| Compound | Theory | Remark | Result |
|---|---|---|---|
| MgO2H2(0001) [P-3m1] on WS2(0001) [P6_3/mmc] | r²SCAN+rVV10 | - | work per unit area to separate the interface into two free surfaces 0.310 J m-2; minimum interfacial distance 2.76 angstrom; interface dipole (ID) -0.386 eV |
| SrSn(010) [Cmcm] on a MgO(100) [Fm-3m] substrate | r²SCAN+rVV10 with HSE06 band edges | this method failed a lab check: a barrier's change between two metals on one substrate | n-SBH 1.84 eV; p-SBH 4.86 eV |
| LiF(100) [Fm-3m]/Ba2PdF6(100) [Cmce] heterostructure | r²SCAN+rVV10 with HSE06 band edges | - | E_v(LiF) - E_v(Ba2PdF6) -1.62 eV; E_c(LiF) - E_c(Ba2PdF6) 6.20 eV |
| 2D heterostructure In2Se3-tet/SnS2 | r²SCAN+rVV10 with HSE06 band edges | this method failed a lab check: barrier for holes | E_v(SnS2) - E_v(In2Se3-tet) -1.87 eV |